When glassy Zn0.47Ga0.33W0.2O1.56 is calculated with r²SCAN+rVV10 (remark: a learned potential made the glass), the density (d) is 5.525 g/cm3, the Young's modulus is 68.3 GPa, the average cation coordination is 4.42, the mean bond length is 1.917 Å and the per-atom formation energy is -1.90 eV/atom. When glassy Te0.53Sb0.24As0.23 is calculated with a learned potential, the mass per unit volume is 5.773 g/cm3, the number density of atoms is 30.48 atoms/nm³ and the average CN is 2.947. We ran r²SCAN+rVV10 on amorphous Al63Mg21Zr16 oxide (remark: a learned potential made the glass) and found that its density (d) is 3.692 g/cm3, its Young's modulus is 149 GPa, its average cation coordination is 5.01, its mean bond length is 1.926 Å and its per-atom formation energy is -3.25 eV/atom. We ran r²SCAN+rVV10 on glassy Se0.57Sb0.43 (remark: a learned potential made the glass) and found that its density (d) is 5.302 g/cm3, its Young's modulus is 20.6 GPa, its mean coordination number (MCN) is 2.60 and its per-atom formation energy is -0.176 eV/atom. When amorphous Co50Fe38Nb12 is calculated with DFT-r2SCAN (remark: a learned potential made the glass), the density (d) is 8.399 g/cm3, the mean coordination number (MCN) is 12.7, the mean bond length is 2.597 Å and the per-atom formation energy is 0.0806 eV/atom. We ran r²SCAN+rVV10 on glassy indium tin zinc oxide (Sn/(In+Sn+Zn) = 0.31, Zn/(In+Sn+Zn) = 0.1) (remark: a learned potential made the glass) and found that its density (d) is 6.655 g/cm3, its Young's modulus is 109 GPa, its average cation coordination is 5.59, its mean bond length is 2.116 Å and its per-atom formation energy is -1.75 eV/atom. When glassy Te0.441Sb0.24Ga0.12Ge0.115Se0.084 is calculated with a learned potential, the mass per unit volume is 5.584 g/cm3, the number density of atoms is 30.89 atoms/nm³ and the average CN is 3.099. When glassy Hf0.74Y0.15Si0.11O1.93 is calculated with r²SCAN+rVV10 (remark: a learned potential made the glass), the density (d) is 8.081 g/cm3, the Young's modulus is 136 GPa, the average cation coordination is 6.15, the mean bond length is 2.107 Å and the per-atom formation energy is -3.66 eV/atom. When glassy Se0.65As0.27In0.08 is calculated with r²SCAN+rVV10 (remark: a learned potential made the glass), the density (d) is 4.615 g/cm3, the Young's modulus is 17.2 GPa, the mean coordination number (MCN) is 2.59, the mean bond length is 2.492 Å and the per-atom formation energy is -0.122 eV/atom. We ran DFT-r2SCAN on a-Ni0.61Ta0.29Si0.1 (remark: a learned potential made the glass) and found that its density (d) is 11.83 g/cm3, its mean coordination number (MCN) is 12.1, its mean bond length is 2.620 Å and its per-atom formation energy is -0.252 eV/atom. We ran a learned potential on amorphous As41S50.7Te8.3 and found that its mass per unit volume is 3.389 g/cm3, its number density of atoms is 35.49 atoms/nm³ and its average CN is 2.423. We ran DFT-r2SCAN on a-Fe0.67B0.2Hf0.13 (remark: a learned potential made the glass) and found that its density (d) is 8.865 g/cm3, its mean coordination number (MCN) is 11.9, its mean bond length is 2.546 Å and its per-atom formation energy is -0.0215 eV/atom. We ran r²SCAN+rVV10 on glassy hafnium yttrium lanthanum oxynitride (Hf0.76Y0.18La0.06O1.276N0.403) (remark: a learned potential made the glass) and found that its density (d) is 8.586 g/cm3, its Young's modulus is 135 GPa, its average cation coordination is 6.06, its mean bond length is 2.183 Å and its per-atom formation energy is -3.23 eV/atom. When glassy Hf0.39Ta0.27Nb0.23Zr0.11O2.25 is calculated with r²SCAN+rVV10 (remark: a learned potential made the glass), the density (d) is 7.170 g/cm3, the Young's modulus is 102 GPa, the average cation coordination is 6.04, the mean bond length is 2.047 Å and the per-atom formation energy is -3.29 eV/atom. When glassy Si0.57La0.43O1.78 is calculated with r²SCAN+rVV10 (remark: a learned potential made the glass), the density (d) is 4.333 g/cm3, the Young's modulus is 74.4 GPa, the average cation coordination is 5.40, the mean bond length is 2.142 Å and the per-atom formation energy is -3.37 eV/atom. When amorphous Al65Hf19Ti16 oxide is calculated with r²SCAN+rVV10 (remark: a learned potential made the glass), the density (d) is 4.811 g/cm3, the Young's modulus is 149 GPa, the average cation coordination is 5.10, the mean bond length is 1.907 Å and the per-atom formation energy is -3.34 eV/atom. When a-Co0.59B0.29Ga0.07C0.05 is calculated with DFT-r2SCAN (remark: a learned potential made the glass), the density (d) is 7.877 g/cm3, the mean coordination number (MCN) is 11.5, the mean bond length is 2.338 Å and the per-atom formation energy is 0.0218 eV/atom. When amorphous As43Sb10Te30Se17 is calculated with r²SCAN+rVV10 (remark: a learned potential made the glass), the density (d) is 5.229 g/cm3, the Young's modulus is 21.1 GPa, the mean coordination number (MCN) is 2.59, the mean bond length is 2.609 Å and the per-atom formation energy is 0.0530 eV/atom. When glassy silicon aluminum oxynitride (Si0.6Al0.4O0.9N0.6) is calculated with a learned potential, the mass per unit volume is 2.783 g/cm3, the number density of atoms is 83.04 atoms/nm³ and the mean coordination of the cations is 4.082. When glassy Hf0.36Ti0.33Al0.31O1.85 is calculated with r²SCAN+rVV10 (remark: a learned potential made the glass), the density (d) is 5.933 g/cm3, the Young's modulus is 128 GPa, the average cation coordination is 5.58, the mean bond length is 1.975 Å and the per-atom formation energy is -3.43 eV/atom. We ran r²SCAN+rVV10 on amorphous B55Si45 oxide (remark: a learned potential made the glass) and found that its density (d) is 2.035 g/cm3, its Young's modulus is 37.2 GPa, its average cation coordination is 3.46, its mean bond length is 1.498 Å and its per-atom formation energy is -2.74 eV/atom. We ran r²SCAN+rVV10 on glassy hafnium silicon aluminum oxynitride (Hf0.56Si0.27Al0.17O1.748N0.112) (remark: a learned potential made the glass) and found that its density (d) is 6.670 g/cm3, its Young's modulus is 133 GPa, its average cation coordination is 5.40, its mean bond length is 1.971 Å and its per-atom formation energy is -3.28 eV/atom. We ran DFT-r2SCAN on amorphous Fe73B16Si11 (remark: a learned potential made the glass) and found that its density (d) is 7.005 g/cm3, its mean coordination number (MCN) is 12.1, its mean bond length is 2.484 Å and its per-atom formation energy is -0.0242 eV/atom. We ran r²SCAN+rVV10 on glassy Ga-In-O (cation ratio Ga:In = 92:8) (remark: a learned potential made the glass) and found that its density (d) is 5.466 g/cm3, its Young's modulus is 123 GPa, its average cation coordination is 4.77, its mean bond length is 1.919 Å and its per-atom formation energy is -1.99 eV/atom.